LAK on r2SCAN geometries gives SiGe (F-43m) with P on 1.56% of the Ge sites (3.7×10²⁰ cm⁻³) (ordered alloy, periodic array of neutral dopants, at the undoped r2SCAN lattice, no spin-orbit coupling) (remark: not checked against measurements) an energy of the L valley above the CBM (undoped) of 0.451 eV. LC-ωPBE-D3(BJ)/SMD//B3LYP-D4 gives the aqueous cleavage of the B-O bond of [B(OH)2F-OSiH3]⁻ (a cluster model of borosilicate glass) by acid hydrolysis with H3O⁺ (3 further explicit waters, etchant at 1 mol/L, dissociative path) (remark: this method missed its lab check) an activation free energy at 25 °C (largest rise from the reactants or any earlier minimum) of 38.2 kJ mol⁻¹ and a log10 of the reaction rate per bond in 1/s from the Eyring equation at 25 °C with 1 M etchant of 6.1. ωB97X-D3(BJ) gives the gas-phase activation of HCl by Rh(acac)(CO) to give the oxidative-addition product RhH(acac)Cl(CO) (acac: acetylacetonate) a product Cl-H distance for the bond that was broken of 2.75 angstrom, a Mayer bond order of the broken Cl-H bond in the product of 0.00, a new Rh–Cl bond length in the product of 2.28 angstrom, a product Mayer bond order for the newly created Rh–Cl bond of 0.95, a new Rh–H bond length in the product of 1.49 angstrom and a product Mayer bond order for the newly created Rh–H bond of 0.97. transition-state theory on rev-vdW-DF2//r2SCAN+rVV10 gives the reaction C6H13S* → C6H13* + S* at a full inhibitor layer of hexanethiol (bound by HexSH → C6H13S* + ½ H2; 6.1 per nm²) on clean W(110) surface (in-plane cell area 1.48 nm²) (remark: r2SCAN+rVV10 missed its lab check on layers' densities and losses; the loss may only thin the layer; the product can fall back, so it assumes a further step that takes 1 s; the products may lie far above their lowest places; the reference surface relaxed to a lower form) a log10(net TOF / s⁻¹) at 150 °C, without competing reactions of 0.9, a log10(net TOF / s⁻¹) at 250 °C, without competing reactions of 0.8, a log10(net TOF / s⁻¹) at 350 °C, without competing reactions of 0.6 and a log10(net TOF / s⁻¹) at 450 °C, without competing reactions of 0.5. r2SCAN+rVV10 gives SiCl4 adsorbate on a hydroxylated monoclinic ZrO2(001) surface with a bridging OH coverage of 7.5 per nm² (0.93 intact molecules per nm²) a shortest adsorbate–surface Cl–Zr distance of 2.75 angstrom, a shortest adsorbate–surface Si–O distance of 1.64 angstrom, a shortest H···Cl hydrogen-bond distance (surface O-H donor) of 2.25 angstrom and a largest Si-Cl bond length change upon adsorption of 0.309 angstrom. r2SCAN+rVV10 predicts that Sc-doped AlN in the planar-constrained layered hexagonal phase (33.3% cation substitution, dopants sequentially filling neighboring (0001) planes) (no applied stress or strain, modeled with an Al32Sc16N48 cell) has an average Bader charge of Sc of 1.87 e, an average Bader charge of Al of 2.51 e and an average Bader charge of N of -2.30 e. r²SCAN predicts that a Zn atom (neighbours O at 1.91, 1.92, 2.02 and 2.02 Å; nearest metal In at 2.88 Å) in amorphous In-Ga-Zn oxide (In:Ga:Zn = 4:2:3) (defect-free, quenched sample 1) (remark: not checked against measurements; a learned potential made the glass) has a Zn 1s binding energy shift in the initial-state approximation, relative to the Zn mean in the pristine film of 0.13 eV. scalar-relativistic r2SCAN predicts that a single gas-phase pair of neutral Ti and La atoms (spin treatment: unrestricted, state: lowest found) has a ⟨S²⟩(R = 0.7 Å) of 0.75, a ⟨S²⟩(R = 0.8 Å) of 0.75, a ⟨S²⟩(R = 0.9 Å) of 0.75, a ⟨S²⟩(R = 1 Å) of 0.76, a ⟨S²⟩(R = 1.1 Å) of 0.75 and a ⟨S²⟩(R = 1.2 Å) of 3.76. ωB97X-D3(BJ) predicts that gaseous Hf(OH)2⁻ (doublet, anion of: dihydroxohafnium) has a central atom–ligand distance d(Hf–O) of 1.986 angstrom and an O–Hf–O angle of 178 deg. rev-vdW-DF2 predicts that the reaction MoCpN* → MoN* + (Cp)* on Mo/N-terminated β-Mo2N(001) (remark: DFT didn't follow the whole path) has a Mo-C bond length in the transition state (breaking bond) of 2.98 angstrom, a transition-state imaginary-mode wavenumber with immobile slab atoms, sign dropped of 47 1/cm, a net Bader charge of the adsorbate at the transition state of -1.22 e and a zero-point vibrational energy correction to the forward reaction barrier of -0.08 eV. scalar-relativistic r2SCAN gives a single gas-phase pair of neutral Ar and Co atoms (μ < 0 if Co is δ−, lowest-energy electronic solution found) a dipole moment at a separation of 0.2 Å of 1.23 D, a dipole moment at a separation of 0.25 Å of 0.95 D, a dipole moment at a separation of 0.3 Å of -4.46 D, a dipole moment at a separation of 0.35 Å of -3.33 D, a dipole moment at a separation of 0.4 Å of -3.22 D and a dipole moment at a separation of 0.45 Å of -3.10 D. r2SCAN+rVV10 gives vacancy-compensated Sr-doped Pca2₁ HfO2, Sr on 6.25% of cation sites and vacancies on 3.12% of O sites ((001) film, +2% biaxial strain, one Hf30Sr2O62 SQS) an average Bader charge of Sr of 1.60 e, an average Bader charge of Hf of 2.72 e and an average Bader charge of O of -1.37 e.